{"formula": "Hf₂Se₃", "sg": "C2/m", "xc": "r²SCAN", "nearest-neighbour bond length d(Hf–Se) [Å]": 2.63}
{"formula": "Sn₂PdLa", "sg": "Cmcm", "xc": "r²SCAN", "V/N [Å3/atom]": 25.4}